First-principles data

Ni₂YSi₂ (space group No. 139), pressure: 8 GPa by PW91 => average DOS within approximately ±0.2 eV of the Fermi level 0.609 states/eV per atom
AlBAs2 (space group Cm) by PET-MAD-S 1.6 (machine-learned potential) => ΔH_f 0.06 eV atom⁻¹
CdSnSTe (space group R3m) by r2SCAN meta-GGA => average volume per atom 26.5 Å³/atom
Mn₂CuAgP₂ (space group No. 25) by DFT (PBEsol) => average volume per atom 13.2 Å³/atom
Ge (space group No. 194) by r2SCAN meta-GGA (remark: without LO-TO splitting) => highest-frequency Γ mode without LO–TO splitting 106 cm⁻¹ [experiment: Ge (diamond, Fd-3m): highest zone-centre phonon = 300.7 cm⁻¹ (single crystal, 298 K, Raman scattering)]
Ge₃N₄ (space group No. 159), (10-10) in-plane biaxial strain of +2%, no out-of-plane cell relaxation by DFT (PBEsol) => mean NN distance 1.856 Å, distance from nitrogen to the closest atom in its first coordination shell 1.850 Å, maximum first-shell N–neighbour separation r_max 1.878 Å
Al₃Ga₂As₄P (space group No. 160) by PBE+D3(BJ) => hole effective mass (harmonic mean over directions) 0.195 m₀
Ti₂BiLaO₆ (space group No. 156), pressure: 2.5 GPa by DFT (PBE) (remark: doubtful) => average DOS within approximately ±0.2 eV of the Fermi level 0.195 states/eV per atom
laurite (RuS₂) by HSE06@PBE => computed smallest valence-to-conduction band gap at the same k-point 1.999 eV [experiment: smallest direct gap = 1.85 eV]
Ga5AlN6 (space group Cm) by GFN1-xTB (tight binding) => average volume per atom 12.9 Å³/atom
polar orthorhombic HfO₂ (space group No. 29), (001) plane strained biaxially by +1.5% by rev-vdW-DF2 => electron effective mass m* 1.87 m₀
CdZnSSe (space group P3m1), -2.4% biaxial strain in the (0001) plane by DFT (PBE) => average volume per atom 24.1 Å³/atom